Calculated properties

compound, space group, system, theory, remark, result
(0001) Nb3W surface, R-3m, 4.6 Å thick layer, HSE, doubtful: it includes the strain energy of another functional's geometry, surface energy 2.86 J/m²
K2MgSnTe4, I-42m, "neutral K vacancy, 32-atom cell", GGA-PBEsol, doubtful, net spin moment of the cell 0.922 μB
WRu5Al4, P4/mmm, -, HSE, -, calculated band gap 0.00 eV
Ti2MoMn3, P4/mmm, -, GGA-PBEsol, -, elastic constant C13 124.3 GPa; elastic constant C33 412.3 GPa; elastic constant C44 69.20 GPa; largest spin moment on one atom 0.467 μB; Poisson's ratio (Hill average) 0.316; longitudinal speed of sound in a polycrystal 6.711 km/s
Cd3HgZn2Te6, P1, "neutral Te vacancy (site 6 of 6), 36-atom cell, from the pure elements", PET-MAD-S 1.6+D3(BJ) (machine-learned potential), -, formation energy 2.05 eV
Mg4SiGeO8, P3m1, -, PBEsol0, -, calculated band gap 6.73 eV
CsRb2Ag3As2, R-3m, -, GGA-PBEsol, -, bulk modulus 24 GPa
L21 MnCo2Al, -, "As-on-Al substitution (As_Al), 1 out of 8", GGA-PBEsol, -, density of states within about 0.4 eV of the Fermi level 0.550 states/eV per atom; spin polarisation near the Fermi level 73.29 %; net spin moment of the cell 34.02 μB; largest spin moment on one atom 2.719 μB
CaLaCo4Ge4, P4/mmm, "(101) surface, 11.1 Å film", HSE, -, density of states within about 0.2 eV of the Fermi level 0.310 states/eV per atom
ordered Si0.5Ge0.5, P3m1, "neutral Si-site vacancy (V_Si), 36-atom supercell", r²SCAN, -, mean outward shift of the defect site's first shell of neighbours -0.166 Å; largest shift of a host atom 0.232 Å
MnAl, P4/mmm, "Pb-on-Al substitution (Pb_Al), 1 out of 16", BLYP, -, density of states within about 0.4 eV of the Fermi level 0.599 states/eV per atom; spin polarisation near the Fermi level -39.82 %; net spin moment of the cell 35.7 μB; largest spin moment on one atom 2.251 μB
(1 1 0) MoRu2Ni2 surface, I4mm, 7.4 Å thick layer, HSE, -, calculated band gap 0.00 eV
Ag2HgBr4, I-4, -, HSE, -, bulk modulus 9 GPa
(10-10) LaScPd2Ga2 surface, P-3m1, 11.5 Å thick layer, BLYP, -, work function 3.99 eV
Cu3Si2, R-3m, -, r2SCAN+D4, -, density of states within about 0.4 eV of the Fermi level 0.258 states/eV per atom
Pd2AuBi, Fm-3m, "(110) surface, 4.6 Å film", r²SCAN, -, surface energy 0.83 J/m²